| Formula | Space group | Case | Functional | Shortest interatomic distance to Sb at the core [Å] | Löwdin charge on Sb at the dislocation core [e] | Distance from the dislocation core center to the most stable site [Å] | ΔV/V (Voronoi) of its most favorable site in the clean core [%] |
|---|---|---|---|---|---|---|---|
| Au | Fm-3m | Sb on Au's site at the 1/2⟨110⟩ 60° dislocation, Burgers vector 1/2⟨110⟩, line along ⟨110⟩, glide plane (111), one defect per 8.7 Å of line | GGA-PBEsol | 2.83 | -0.39 | 5.2 | 4.1 |